{"compound": "C", "space_group": "Fd-3m", "system": "N on C's site next to a vacancy of C, charge 0, spin 1/2, about Cs symmetry, nucleus: C with 4 C at 1.54 to 1.57 Å, 4.4 Å from the atom with the most spin, mean of 2 alike", "method": "PBEsol on HSE06 geometries", "remark": "may be spin-contaminated", "isotropic HFCC for ¹³C [MHz]": -12.8, "dipolar ¹³C hyperfine coupling constant T (A∥ = a_iso + 2T) [MHz]": -2.20, "N↑ − N↓ in the atom's Voronoi cell [electrons]": -0.018}
{"compound": "4H-CSi", "system": "carbon-scandium pair (Cᵢ–Sc_Si), 4H polytype, charge -2, spin 1/2, on the quasi-cubic site of Si, about Cs symmetry, nucleus: C with 4 Si at 1.86 to 1.94 Å, 2.69 Å from the atom with the most spin, mean of 2 alike", "method": "HSE06 hybrid DFT", "isotropic HFCC for ¹³C [MHz]": 37.3, "dipolar ¹³C hyperfine coupling constant T (A∥ = a_iso + 2T) [MHz]": 2.74, "N↑ − N↓ in the atom's Voronoi cell [electrons]": 0.032, "integrated s spin density inside the atomic PAW sphere [electrons]": 0.005, "atomic p spin population ρ_p (PAW sphere) [electrons]": 0.015}